{"compound": "quartz (O2Si)", "space_group": "P3221", "system": "F_O-C_Si pair, ground-state structure at each charge state q", "method": "DD-r²SCAN", "remark": "depends on the cell's size; its two charges lie on unlike sites or axes; not checked against measurements", "pressure coefficient of the transition level's height above the valence band (0/-1) [meV/GPa]": -190, "pressure coefficient of the transition level's depth below the conduction band (0/-1) [meV/GPa]": 319}